Simulation summary

PBEsol run on zinc-blende GaSb, [001], [110] shear strain component = +3.6% finished: lowest optical phonon at the zone centre (negative if imaginary) = 216.3 cm⁻¹
MACE-MPA-0 (machine-learned potential) run on Ti6C5 (C2/m) finished: lowest optical phonon at the zone centre (negative if imaginary) = 235.5 cm⁻¹
r2SCAN run on GaNbO4 (I-4m2) finished: lowest optical phonon at the zone centre (negative if imaginary) = 124.9 cm⁻¹, mean lattice thermal conductivity at 300 K = 7.671 W/(m K), lattice thermal conductivity across the c axis at 300 K = 9.867 W/(m K), lattice thermal conductivity along the c axis at 300 K = 3.279 W/(m K), mean lattice thermal conductivity at 300 K with a single isotope of each element = 7.682 W/(m K)
r2SCAN run on CuGa3P2Se2 (P-4m2) finished: lowest optical phonon at the zone centre (negative if imaginary) = 60.52 cm⁻¹
HSE06+D3 run on ZrTeHI (R3m) finished: lowest optical phonon at the zone centre (negative if imaginary) = 94.34 cm⁻¹
PBEsol run on BaCaGa (I4mm) finished: lowest optical phonon at the zone centre (negative if imaginary) = 81.68 cm⁻¹, resistivity from phonons at 300 K (in the basal plane) = 33.32 μΩ cm, resistivity from phonons at 300 K (along c) = 65.19 μΩ cm, electron-phonon coupling constant λ = 0.397, electrons' mean free path at 300 K = 5.319 nm
LDA run on TlTeH (P-1) finished: lowest optical phonon at the zone centre (negative if imaginary) = 25.36 cm⁻¹
PBEsol run on CrRh4 (I4/m), uniaxial [100] strain of -0.5% finished: lowest optical phonon at the zone centre (negative if imaginary) = 165.4 cm⁻¹